Compound  Symmetry  System  Functional  Remark  Relaxation volume (charge -2, Fermi level at the valence band top) [Å³]  Relaxation volume (charge -2, Fermi level at the conduction band bottom) [Å³]  Slope of the formation energy with tensile biaxial strain in the (001) plane (charge -2, Fermi level at the valence band top) [meV/%]  Slope of the formation energy with tensile strain under uniaxial stress along [100] (charge -2, Fermi level at the valence band top) [meV/%]
HfO2  Pca21  Al on Hf's site next to interstitial H, in its lowest form at each charge  DD-r2SCAN  not checked against measurements  1.6  -2.1  39  8